First-principles data

Within r²SCAN, NbAl3 (I4/mmm) (D022 structure, in shear on (010) along [100], other stresses relaxed) is found to have a shortest interatomic distance d(Nb–Al) at the highest stress for pairs that were neighbours before straining of 2.51 Å, a longest Nb-Al distance at maximum stress among pairs that are neighbours in the undeformed lattice of 3.18 Å, a minimum Al–Al distance at maximum stress among atoms that are neighbors in the unstrained crystal of 2.51 Å and a longest Al–Al bond length at peak stress (bonds as defined in the unstrained crystal) of 3.18 Å.